Computed values

tetragonal strontium nickel silicide SrNi4Si4 (space group P42/nmc, No. 137) was studied in r2SCAN, where its unscreened plasma energy of free electrons equals 3.57 eV, its least unscreened plasma energy over polarisations equals 3.17 eV, its lowest plasmon equals 16.80 eV, its sunlight absorbed by an opaque piece equals 46 %, its daylight through a 10 nm film equals 24 % and its width of hyperbolic range equals 0.00 eV. Within r2SCAN, tetragonal Hf-Mo-Pd compound Hf4MoPd (space group P4/mmm, No. 123) is found to have a unscreened plasma energy of free electrons of 4.42 eV, a least unscreened plasma energy over polarisations of 3.54 eV, a lowest plasmon of 12.82 eV, a plasmonic quality −ε1/ε2 at 633 nm of 0.01, a sunlight absorbed by an opaque piece of 40 % and a daylight through a 10 nm film of 24 %.